{"compound": "aqueous-phase [Ti(OH)(H2O)5]2+", "system": "octahedral, doublet", "method": "B3LYP-D4/C-PCM with 12 explicit outer waters", "mean bond length from Ti to hydroxide [Å]": 1.861, "mean bond length from Ti to water [Å]": 2.145, "mean number of hydrogen bonds donated to the outer waters": 10.3, "mean number of hydrogen bonds accepted from the outer waters": 1.7}